Computed values

Compound; Space group; Functional; Remark; Result
monoclinic yttrium oxide Y5O7; C2/m; MACE-MPA-0 (machine-learned potential); -; lowest zone-centre optic mode frequency (negative when imaginary) 54.81 1/cm
orthorhombic SSe3V2; Pmm2; SOGGA; doubtful: it includes the strain energy of another functional's geometry; ΔHf -0.7 eV atom⁻¹
In2GaN3; P-4m2; GFN1-xTB (tight binding); -; bulk modulus K 84 GPa
tetragonal intermetallic Y2CoCu; P4/mmm; r2SCAN; not the ground state; ΔHf -0.2 eV atom⁻¹